DFT results

Within LAK on r2SCAN geometries, InP (space group F-43m) doped with 7.3×10²⁰ cm⁻³ Be occupying 3.7% of the In sublattice (neutral dopants in a periodic supercell, lattice constants fixed at the undoped r2SCAN+rVV10 values, without SOC) (remark: not checked against measurements) is found to have a VBM shift upon doping, with host-core alignment of 0.046 eV, an unfolded weight at the valence band edge E_v of 98 %, an atom-projected weight of Be at the valence band edge E_V of 0.4 %, an E_C(doped) − E_C(undoped) with the host cores aligned of 0.048 eV, a spectral weight P_Km(k) of the conduction band edge state of 100 % and a CBM weight on Be of 0.8 %.
Within HSE06 on r2SCAN geometries, ZnO:Ta (P6₃mc) with [Ta] = 8.8×10²⁰ cm⁻³ (2.08% of Zn sites) (periodically repeated neutral impurity with 3m point symmetry, at the pure host's r2SCAN lattice constants, SOC not included) (remark: not checked against measurements; its carriers are neither clearly free nor bound) is found to have a VBM shift upon doping, with host-core alignment of -0.043 eV, an unfolded weight at the valence band edge E_v of 82 % and an atom-projected weight of Ta at the valence band edge E_V of 0.1 %.
Within TASK on r2SCAN geometries, 4H-SiC (space group P6₃mc) with 1.56% of the C atoms replaced by N (7.6×10²⁰ cm⁻³) (neutral dopant in a periodic supercell, quasi-cubic site with 4 Si neighbors, undoped r2SCAN lattice parameters, 3m site symmetry, without SOC) (remark: not checked against measurements; another form is close in energy, and other methods may prefer it) is found to have a VBM shift upon doping, with host-core alignment of -0.028 eV, an unfolded weight at the valence band edge E_v of 97 %, an atom-projected weight of N at the valence band edge E_V of 0.3 %, an E_C(doped) − E_C(undoped) with the host cores aligned of -0.092 eV, a spectral weight P_Km(k) of the conduction band edge state of 96 % and a CBM weight on N of 1.8 %.
Within LAK on r2SCAN geometries, InGaZnO4 (R3m) with F on 1.56% of the O sites (7.7×10²⁰ cm⁻³) (crystal with Ga and Zn in separate layers, periodic array of neutral dopants, site beside 1 Ga and 3 Zn, at the undoped r2SCAN lattice, site symmetry 3m, no spin-orbit coupling) (remark: not checked against measurements; another form is close in energy, and other methods may prefer it) is found to have a VBM shift upon doping, with host-core alignment of -0.053 eV, an unfolded weight at the valence band edge E_v of 90 %, an atom-projected weight of F at the valence band edge E_V of 0.2 %, an E_C(doped) − E_C(undoped) with the host cores aligned of -0.043 eV, a spectral weight P_Km(k) of the conduction band edge state of 99 % and a CBM weight on F of 0.2 %.
Within LAK on r2SCAN geometries, In2O3 (Ia-3) with Ga on 6.25% of the In sites (1.9×10²¹ cm⁻³) (periodic array of neutral dopants, site beside 6 O, at the undoped r2SCAN lattice, site symmetry -3, no spin-orbit coupling) (remark: not checked against measurements; another form is close in energy, and other methods may prefer it) is found to have a VBM shift upon doping, with host-core alignment of 0.033 eV, an unfolded weight at the valence band edge E_v of 96 %, an atom-projected weight of Ga at the valence band edge E_V of 0.5 %, an E_C(doped) − E_C(undoped) with the host cores aligned of -0.023 eV, a spectral weight P_Km(k) of the conduction band edge state of 100 % and a CBM weight on Ga of 3.5 %.
Within TASK on r2SCAN geometries, Te-doped Si3Ge (P-4m2, 2.08% of Si sites substituted, 7.5×10²⁰ cm⁻³) (ordered alloy, periodic array of neutral dopants, site beside 2 Si and 2 Ge, at the undoped r2SCAN lattice, site symmetry mm2, no spin-orbit coupling) (remark: not checked against measurements; another form is close in energy, and other methods may prefer it) is found to have a VBM shift upon doping, with host-core alignment of -0.099 eV, an unfolded weight at the valence band edge E_v of 97 %, an atom-projected weight of Te at the valence band edge E_V of 2.8 %, an E_C(doped) − E_C(undoped) with the host cores aligned of -0.115 eV, a spectral weight P_Km(k) of the conduction band edge state of 96 % and a CBM weight on Te of 4.0 %.
Within r²SCAN, C-doped Si3Ge (P-4m2, 0.694% of Si sites substituted, 2.5×10²⁰ cm⁻³) (ordered alloy, periodic array of neutral dopants, site beside 4 Si, at the undoped r2SCAN lattice, site symmetry -42m, no spin-orbit coupling) (remark: not checked against measurements; another form is close in energy, and other methods may prefer it) is found to have a VBM shift upon doping, with host-core alignment of -0.001 eV, an unfolded weight at the valence band edge E_v of 98 %, an atom-projected weight of C at the valence band edge E_V of 0.4 %, an E_C(doped) − E_C(undoped) with the host cores aligned of -0.009 eV, a spectral weight P_Km(k) of the conduction band edge state of 99 % and a CBM weight on C of 0.0 %.
Al-doped Si3Ge (P-4m2, 3.12% of Ge sites substituted, 3.8×10²⁰ cm⁻³) (chemically ordered alloy, periodic neutral impurities, r2SCAN lattice of the undoped host, spin-orbit coupling neglected) was studied in r²SCAN (remark: not checked against measurements), where its VBM shift upon doping, with host-core alignment equals 0.067 eV, its unfolded weight at the valence band edge E_v equals 95 %, its atom-projected weight of Al at the valence band edge E_V equals 1.9 %, its E_C(doped) − E_C(undoped) with the host cores aligned equals 0.035 eV, its spectral weight P_Km(k) of the conduction band edge state equals 98 % and its CBM weight on Al equals 0.5 %.
GaAs (F-43m) with Zn on 3.7% of the Ga sites (8.1×10²⁰ cm⁻³) (periodic array of neutral dopants, at the undoped r2SCAN lattice, no spin-orbit coupling) was studied in TASK on r2SCAN geometries (remark: not checked against measurements), where its VBM shift upon doping, with host-core alignment equals 0.106 eV, its unfolded weight at the valence band edge E_v equals 96 %, its atom-projected weight of Zn at the valence band edge E_V equals 2.6 %, its E_C(doped) − E_C(undoped) with the host cores aligned equals 0.066 eV, its spectral weight P_Km(k) of the conduction band edge state equals 96 % and its CBM weight on Zn equals 0.3 %.
β-Ga2O3:Ge (C2/m, [Ge] = 6.3×10²⁰ cm⁻³, on 1.67% of Ga sites) (neutral dopants periodically arranged on C_s sites with 4-fold oxygen coordination, undoped lattice constants from r2SCAN, SOC omitted) was studied in r²SCAN (remark: not checked against measurements; another form is close in energy, and other methods may prefer it), where its VBM shift upon doping, with host-core alignment equals -0.022 eV, its unfolded weight at the valence band edge E_v equals 98 %, its atom-projected weight of Ge at the valence band edge E_V equals 0.0 %, its E_C(doped) − E_C(undoped) with the host cores aligned equals -0.072 eV, its spectral weight P_Km(k) of the conduction band edge state equals 99 % and its CBM weight on Ge equals 1.7 %.
Within r²SCAN, a 3C-SiC crystal (F-43m) with 3.0×10²¹ germanium atoms per cubic centimeter incorporated on 6.25% of its silicon sites (periodically repeated neutral dopants, lattice constants fixed at the undoped r2SCAN values, no SOC) (remark: not checked against measurements) is found to have a VBM shift upon doping, with host-core alignment of 0.015 eV, an unfolded weight at the valence band edge E_v of 98 %, an atom-projected weight of Ge at the valence band edge E_V of 2.4 %, an E_C(doped) − E_C(undoped) with the host cores aligned of 0.041 eV, a spectral weight P_Km(k) of the conduction band edge state of 98 % and a CBM weight on Ge of 4.8 %.
1.3×10²¹ cm⁻³ Ge-doped SiC (polytype 4H, P63mc, Si-site dopant fraction 2.78%) (periodically repeated neutral dopants, h site coordinated by 4 C, r2SCAN lattice constants of the pristine host, site symmetry 3m, no SOC) was studied in TASK on r2SCAN geometries (remark: not checked against measurements; another form is close in energy, and other methods may prefer it), where its VBM shift upon doping, with host-core alignment equals 0.012 eV, its unfolded weight at the valence band edge E_v equals 99 %, its atom-projected weight of Ge at the valence band edge E_V equals 1.2 %, its E_C(doped) − E_C(undoped) with the host cores aligned equals 0.025 eV, its spectral weight P_Km(k) of the conduction band edge state equals 99 % and its CBM weight on Ge equals 1.7 %.
InAs:Zn (F-43m, [Zn] = 1.1×10²¹ cm⁻³, 6.25% of the In sublattice) (neutral dopants in a periodic supercell, lattice constants fixed at the undoped r2SCAN+rVV10 values, without SOC) was studied in LAK on r2SCAN geometries (remark: not checked against measurements), where its VBM shift upon doping, with host-core alignment equals 0.100 eV, its unfolded weight at the valence band edge E_v equals 99 %, its atom-projected weight of Zn at the valence band edge E_V equals 2.6 %, its E_C(doped) − E_C(undoped) with the host cores aligned equals 0.090 eV, its spectral weight P_Km(k) of the conduction band edge state equals 100 % and its CBM weight on Zn equals 2.5 %.
Si3Ge (P-4m2) with Te on 12.5% of the Ge sites (1.5×10²¹ cm⁻³) (ordered alloy, periodic array of neutral dopants, at the undoped r2SCAN lattice, no spin-orbit coupling) was studied in LAK on r2SCAN geometries (remark: not checked against measurements), where its VBM shift upon doping, with host-core alignment equals -0.167 eV, its unfolded weight at the valence band edge E_v equals 97 %, its atom-projected weight of Te at the valence band edge E_V equals 5.0 %, its E_C(doped) − E_C(undoped) with the host cores aligned equals -0.575 eV, its spectral weight P_Km(k) of the conduction band edge state equals 76 % and its CBM weight on Te equals 12 %.
4H-SiC (P63mc) with As on 2.78% of the Si sites (1.3×10²¹ cm⁻³) (periodic array of neutral dopants, site beside 4 C (quasi-cubic), at the undoped r2SCAN lattice, site symmetry 3m, no spin-orbit coupling) was studied in HSE06 on r2SCAN geometries (remark: not checked against measurements; another form is close in energy, and other methods may prefer it), where its VBM shift upon doping, with host-core alignment equals -0.042 eV, its unfolded weight at the valence band edge E_v equals 99 %, its atom-projected weight of As at the valence band edge E_V equals 0.4 %, its E_C(doped) − E_C(undoped) with the host cores aligned equals -0.092 eV, its spectral weight P_Km(k) of the conduction band edge state equals 99 % and its CBM weight on As equals 3.4 %.
Within r²SCAN, the Fd-3m germanium host with thallium impurities at 3.12% occupancy of the Ge site (1.4×10²¹ cm⁻³) (periodically doped with neutral impurities, r2SCAN cell parameters from before doping, excluding SOC, CB edge read at the L point) (remark: not checked against measurements) is found to have a VBM shift upon doping, with host-core alignment of 0.266 eV, an unfolded weight at the valence band edge E_v of 88 %, an atom-projected weight of Tl at the valence band edge E_V of 6.5 %, an E_C(doped) − E_C(undoped) with the host cores aligned of 0.102 eV, a spectral weight P_Km(k) of the conduction band edge state of 92 % and a CBM weight on Tl of 1.9 %.
SiGe (space group F-43m) doped with 7.3×10²⁰ cm⁻³ Sn occupying 3.12% of the Si sublattice (chemically ordered alloy, periodic neutral impurities, r2SCAN lattice of the undoped host, spin-orbit coupling neglected) was studied in TASK on r2SCAN geometries (remark: not checked against measurements), where its VBM shift upon doping, with host-core alignment equals 0.036 eV, its unfolded weight at the valence band edge E_v equals 98 %, its atom-projected weight of Sn at the valence band edge E_V equals 3.2 %, its E_C(doped) − E_C(undoped) with the host cores aligned equals -0.004 eV, its spectral weight P_Km(k) of the conduction band edge state equals 95 % and its CBM weight on Sn equals 1.5 %.
Within HSE06 on r2SCAN geometries, InGaZnO4 in the R3m structure with 11.1% Be occupancy of the Zn positions (dopant density 1.4×10²¹ cm⁻³) (gallium and zinc occupying different crystal layers, neutral dopant superlattice, r2SCAN cell parameters of the undoped host, SOC excluded) (remark: not checked against measurements) is found to have a VBM shift upon doping, with host-core alignment of -0.042 eV, an unfolded weight at the valence band edge E_v of 82 %, an atom-projected weight of Be at the valence band edge E_V of 0.1 %, an E_C(doped) − E_C(undoped) with the host cores aligned of 0.009 eV, a spectral weight P_Km(k) of the conduction band edge state of 100 % and a CBM weight on Be of 0.6 %.
Within r²SCAN, β-Ga2O3:W (C2/m, [W] = 9.5×10²⁰ cm⁻³, on 2.5% of Ga sites) (uncharged dopants in a regular array, each next to 6 oxygen atoms, r2SCAN lattice as before doping, SOC ignored) (remark: not checked against measurements; dopant states pin the Fermi level, so the carrier count is an estimate) is found to have a VBM shift upon doping, with host-core alignment of -0.027 eV, an unfolded weight at the valence band edge E_v of 99 %, an atom-projected weight of W at the valence band edge E_V of 0.1 %, a minority-spin VBM minus majority-spin VBM of 0.011 eV, an E_C(doped) − E_C(undoped) with the host cores aligned of 0.082 eV and a spectral weight P_Km(k) of the conduction band edge state of 67 %.
GaAs:Be (F-43m, [Be] = 1.4×10²¹ cm⁻³, 6.25% of the Ga sublattice) (periodically repeated neutral dopants, lattice constants fixed at the undoped r2SCAN values, no SOC) was studied in LAK on r2SCAN geometries (remark: not checked against measurements), where its VBM shift upon doping, with host-core alignment equals 0.093 eV, its unfolded weight at the valence band edge E_v equals 99 %, its atom-projected weight of Be at the valence band edge E_V equals 1.2 %, its E_C(doped) − E_C(undoped) with the host cores aligned equals 0.139 eV, its spectral weight P_Km(k) of the conduction band edge state equals 98 % and its CBM weight on Be equals 1.3 %.
InGaZnO4 in the R3m structure with 11.1% Zr occupancy of the Ga positions (dopant density 1.4×10²¹ cm⁻³) (gallium and zinc occupying different crystal layers, neutral dopant superlattice, r2SCAN cell parameters of the undoped host, SOC excluded) was studied in HSE06 on r2SCAN geometries (remark: not checked against measurements), where its VBM shift upon doping, with host-core alignment equals -0.052 eV, its unfolded weight at the valence band edge E_v equals 95 %, its atom-projected weight of Zr at the valence band edge E_V equals 0.2 %, its E_C(doped) − E_C(undoped) with the host cores aligned equals -0.079 eV, its spectral weight P_Km(k) of the conduction band edge state equals 96 % and its CBM weight on Zr equals 0.9 %.
Within r²SCAN, SiGe (space group F-43m) doped with 7.3×10²⁰ cm⁻³ In occupying 3.12% of the Si sublattice (chemically ordered alloy, periodic neutral impurities, r2SCAN lattice of the undoped host, spin-orbit coupling neglected) (remark: not checked against measurements) is found to have a VBM shift upon doping, with host-core alignment of 0.164 eV, an unfolded weight at the valence band edge E_v of 89 %, an atom-projected weight of In at the valence band edge E_V of 5.4 %, an E_C(doped) − E_C(undoped) with the host cores aligned of 0.051 eV, a spectral weight P_Km(k) of the conduction band edge state of 98 % and a CBM weight on In of 1.1 %.
Within HSE06 on r2SCAN geometries, heavily doped Si (Fd-3m) with Al substituting for 0.781% of the host atoms (3.9×10²⁰ cm⁻³) (periodically repeated neutral dopants, lattice constants fixed at the undoped r2SCAN values, no SOC) (remark: not checked against measurements) is found to have a VBM shift upon doping, with host-core alignment of 0.100 eV, an unfolded weight at the valence band edge E_v of 92 %, an atom-projected weight of Al at the valence band edge E_V of 2.6 %, an E_C(doped) − E_C(undoped) with the host cores aligned of 0.026 eV, a spectral weight P_Km(k) of the conduction band edge state of 99 % and a CBM weight on Al of 0.4 %.
Within LAK on r2SCAN geometries, InGaZnO4 in the R3m structure with 11.1% Tl occupancy of the Ga positions (dopant density 1.4×10²¹ cm⁻³) (gallium and zinc occupying different crystal layers, neutral dopant superlattice, r2SCAN cell parameters of the undoped host, SOC excluded) (remark: not checked against measurements) is found to have a VBM shift upon doping, with host-core alignment of 0.027 eV, an unfolded weight at the valence band edge E_v of 96 %, an atom-projected weight of Tl at the valence band edge E_V of 0.1 %, an E_C(doped) − E_C(undoped) with the host cores aligned of -0.179 eV, a spectral weight P_Km(k) of the conduction band edge state of 96 % and a CBM weight on Tl of 9.4 %.